Y4GaTeSe2 (#10); HSE; density of states within about 0.4 eV of the Fermi energy 0.315 states/eV per atom
ZnAl5S8 (F-43m), Cl substituting for S (next to 3 Al and 1 Zn), 1 in 32; r²SCAN (remark: doubtful); density of states within about 0.4 eV of the Fermi energy 0.155 states/eV per atom
Ag-Cu-Co-Sn compound Ag3CuCo2Sn2 (#166), platinum-for-copper substitution (Pt(Cu)), 1 in 4; HSEsol; density of states within about 0.4 eV of the Fermi energy 0.237 states/eV per atom; spin polarization near EF -15.52 %; max. atomic spin moment ms 1.991 μ_B
NbMoS2Se2 (#6); r2SCAN+D3(BJ); density of states within about 0.4 eV of the Fermi energy 0.346 states/eV per atom
BaAuCu (P-6m2), Li substituting for Au, 1 in 8; DFT-LDA; density of states within about 0.4 eV of the Fermi energy 0.418 states/eV per atom
GaBAl6N4As4 (#1); GGA-PBEsol; density of states within about 0.4 eV of the Fermi energy 0.052 states/eV per atom; ΔE_mix vs. Cm GaAl3N2As2 and Cm BAl3N2As2 -1.879 meV atom⁻¹
ScTiN (Pnma); r2SCAN+D3(BJ); density of states within about 0.4 eV of the Fermi energy 0.723 states/eV per atom
ordered Ta0.375Nb0.625P (#8), germanium-for-phosphorus substitution (Ge(P)) (site 4 of 8), 1 in 16; r2SCAN+SOC; density of states within about 0.4 eV of the Fermi energy 0.305 states/eV per atom
Co-Pt-Ni-Al compound Co2PtNi2Al3 (#65); r²SCAN; density of states within about 0.4 eV of the Fermi energy 0.782 states/eV per atom
TiCoPdGa (F-43m), Fe substituting for Co, 1 in 8; GGA-PBEsol (remark: doubtful); density of states within about 0.4 eV of the Fermi energy 0.777 states/eV per atom; spin polarization near EF -8.76 %; net μ_spin per cell 2.358 μ_B; max. atomic spin moment ms 1.532 μ_B
calcium copper oxide CaCu2O3 (#59), germanium-for-oxygen substitution (Ge(O)) (3-fold site), 1 in 24; r2SCAN+SOC; density of states within about 0.4 eV of the Fermi energy 0.262 states/eV per atom
Hf-Zr-Sn compound HfZrSn (#157), niobium-for-hafnium substitution (Nb(Hf)), 1 in 9; r²SCAN; density of states within about 0.4 eV of the Fermi energy 0.503 states/eV per atom
chromium palladium telluride CrPd14Te (#123), neutral palladium monovacancy (V(Pd)) (site 4 of 5), 32-atom cell; OFR2; density of states within about 0.4 eV of the Fermi energy 1.231 states/eV per atom; spin polarization near EF 17.93 %; max. atomic spin moment ms 3.284 μ_B
Fe-Co-Ga compound FeCo2Ga (#225); optPBE-vdW; density of states within about 0.4 eV of the Fermi energy 0.513 states/eV per atom; spin polarization near EF -16.86 %; max. atomic spin moment ms 2.715 μ_B
Mo2V2S3Se5 (#6), tantalum-for-vanadium substitution (Ta(V)) (site 2 of 2), 1 in 4; BEEF-vdW; density of states within about 0.4 eV of the Fermi energy 0.548 states/eV per atom
TiCo2NiSi5 (P3m1); DFT-LDA; density of states within about 0.4 eV of the Fermi energy 0.417 states/eV per atom
yttrium scandium selenide YScSe2 (#123), tellurium-for-selenium substitution (Te(Se)) (next to 2 Sc and 4 Y), 1 in 16; GGA-PBEsol; density of states within about 0.4 eV of the Fermi energy 0.594 states/eV per atom
Cs-Na-Bi compound CsNa2Bi (#59), neutral sodium monovacancy (V(Na)), 32-atom cell; GGA-PBEsol; density of states within about 0.4 eV of the Fermi energy 0.735 states/eV per atom
Ca-Zn-In compound Ca2Zn7In (#115); r²SCAN; density of states within about 0.4 eV of the Fermi energy 0.415 states/eV per atom
β-W, vanadium on a lattice site (12-fold site), 1 in 32; r²SCAN; density of states within about 0.4 eV of the Fermi energy 0.381 states/eV per atom
lutetium copper oxide LuCu2O4 (#88), neutral copper-on-lutetium antisite defect (Cu(Lu)), 28-atom cell; r²SCAN (remark: doubtful); density of states within about 0.4 eV of the Fermi energy 0.265 states/eV per atom; spin polarization near EF -5.45 %
Ca8Mg4Pd11AuAs16 (#119); DFT-LDA; density of states within about 0.4 eV of the Fermi energy 0.354 states/eV per atom
LaScAgGa (F-43m); HSE; density of states within about 0.4 eV of the Fermi energy 0.594 states/eV per atom
Mg-Sc-Ag-Zn compound MgSc4AgZn2 (#12); GGA-PBEsol; density of states within about 0.4 eV of the Fermi energy 0.928 states/eV per atom